DFT results

formula; symmetry; method; computed band gap [eV]
KFe2P2; I4/mmm; PBE; 0.00
Mn2CuBe6; P-3m1; HSE06; 0.00
Hg₂Ag₂BaS₄; P4/nbm; HSE06; 2.33
LuLiK₂P₂; P-4m2; r2SCANh; 2.73